Computed values

Compound; System; Theory; Remark; Result
bare monoclinic HfO2(-111); "surface Hf atom (bonded to 6 O, and to N of the adsorbate; 1.1 Å below the adsorbate-free surface's top heavy atom) beside intact adsorbed HNMe2, coverage 0.76 per nm²"; r2SCAN ΔSCF on r2SCAN+rVV10 geometries; "its lab check passed, but had no case like this; less sure for a transition metal in a compound"; "Hf 4f7/2 BE shift from the substrate signal 0.17 eV; initial-state Hf 4f7/2 chemical shift referenced to the substrate signal 0.12 eV; ΔBE_final(Hf 4f7/2) vs. substrate peak 0.05 eV"
(101) surface of α-cristobalite SiO2 with a single-silanol density of 4.9 nm⁻²; "Hf atom (in C6H16HfN2O; bonded to O and 2 N, and to 2 O of the surface) of the adsorbed product of the step O-Hf(NEtMe)3* + O → O-HfO(NEtMe)2* + NEtMe (earlier: Hf(NEtMe)4 binds at O-H and loses NEtMe as HNEtMe), at a coverage of 0.61/nm²"; r2SCAN ΔSCF on r2SCAN+rVV10 geometries; "not checked against measurements; the product may have lower forms; less sure for a transition metal in a compound"; "ΔE_B(Hf 4f7/2) relative to Hf with 4 N nearest neighbors in gas-phase Hf(NEtMe)4 1.28 eV; initial-state core-level binding-energy shift of Hf 4f7/2 relative to Hf bonded to 4 N in TEMAH gas 1.46 eV; final-state part of the Hf 4f7/2 CLS vs. Hf bonded to 4 N in gas-phase TEMAH -0.18 eV"